Calculated properties

compound  symmetry  system  method  result  measured
Y₅PAs₄  Immm, #71  +0.8% biaxial strain parallel to (001)  DFT-r2SCAN  calculated energy band gap 0.00 eV  -
FeCo₃Ni₃  P6₃/m, #176  -2.4% biaxial strain parallel to (0001)  EAM (force field)  mean atomic volume 10.7 Å^3/atom  -
Sr₂LaTaO₆  C2/m, #12  -2% biaxial strain parallel to (001)  revTPSS  calculated min. direct gap 3.944 eV  -
rock salt NaCl  -  -  GW (G0W0 from PBE)  calculated energy band gap 8.16 eV  band gap = 8.5 eV (rock-salt, approximate)